DFT results

Task: estimate the r2SCAN meta-GGA result for Sr(N3)Cl in No. 11.
Answer: B0 46 GPa

Q: What does the study of a defect (r2SCAN, against HSE06's band edges, with one trapped carrier's self-interaction removed) give for the Na_{Sr} defect in BaSr2O3 in No. 164?
A: The dopant formation energy ΔEf at EF = E_VBM + Eg/2 is -0.25 eV.

Task: estimate the r2SCAN+rVV10 result for TiTaSe in No. 129.
Answer: E_f -0.5 eV atom⁻¹

Task: estimate the r2SCAN meta-GGA result for RhSn7W8O32 in No. 5.
Answer: volume 14 Å³ per atom

Q: What does r2SCAN meta-GGA give for PuTa2Ru3 in No. 164?
A: The volume is 18 Å³ per atom.

Q: What does HSE06 hybrid DFT give for BaIn2Te2Se2 in No. 22?
A: The calculated energy band gap is 2.3 eV.

Q: What does HSE06 hybrid DFT give for Yb2Sn2O7 (ytterbium stannate) in No. 227?
A: The calculated smallest direct band-gap energy Eg,dir is 4.08 eV.

Task: estimate the r2SCAN meta-GGA result for Cd24Zn7CoO32 in Cm (remark: the magnetic order is undecided).
Answer: maximum atomic magnetic moment μ_max 2.60 μB, μ0M 0.04 T, magnitude of the spin polarisation of the Fermi-level density of states 82 % and E(lowest non-FM order) − E(FM) 0.0 meV per magnetic atom